Within HSE06, free-standing monolayer GeS (puckered) is found to have a calculated band gap of 2.46 eV.
the (221) twin boundary in monoclinic HfO2 was studied in HSE06 (remark: from thin grains and few k-points, so it can be tenths of an eV off; the two grains' band edges are offset, which narrows the gap), where its calculated band gap equals 5.45 eV, its highest occupied level relative to the bulk valence band maximum equals -0.02 eV and its lowest empty level relative to the bulk conduction band minimum equals -0.07 eV.
Within HSE06 on r2SCAN geometries, C in Fd-3m (under a constant hydrostatic pressure of 4 GPa, in shear on (111) along [11-2], other stresses relaxed, stress and strain counted from the hydrostatic state) (remark: on a coarse k-mesh that may miss the band edges) is found to have a band gap (at r2SCAN's highest stress) of 0.00 eV.
Within HSE06 on r2SCAN geometries, an ordered alloy with beryllium at a site fraction x = 1/8 on the aluminum sublattice of AlN in P63mc, #186 (wurtzite-type, uncharged Al7BeN8 cell in space group P3m1, [0001] tensile loading with all other stresses relaxed to zero) (remark: on a coarse k-mesh that may miss the band edges) is found to have a band gap (from the highest filled to the lowest empty level, so zero if the guest adds carriers, at r2SCAN's highest stress) of 0.00 eV.